First-principles data

Within ωB97M-V//PBE0-D3(BJ), gaseous [FeCl3]2 (remark: spin-contaminated; a ground state's spin is unsure) is found to have an energy of the undecet relative to the singlet of 5.2 kJ/mol.